DFT results

* lone niobium atom on a free-standing one-layer 1T-HfSe2 membrane with one missing Se atom in the top face: HSE06+rVV10 on r2SCAN+rVV10 geometries (remark: the same calculation in r2SCAN+rVV10 missed its lab check; may not be converged) energy at the top of the pass-through path measured from the adatom state on the pristine monolayer 1.77 eV